Calculated properties

Compound  Space group  Method  Result
PbFCl-type LaSeF  P4/nmm  HSE06  ΔE_f -3.23 eV per atom
MnLiP  Fddd  r²SCAN+rVV10  electron effective mass in the lightest direction 0.77 m0; electron effective mass in the heaviest direction 1.47 m0; electron DOS mass 0.96 m0; CB to CB+1 separation ΔE at the CBM k-point 0.81 eV; minimum CB to CB+1 separation ΔE_min around the CBM 0.67 eV; absolute CBM offset between spin channels 0.00 eV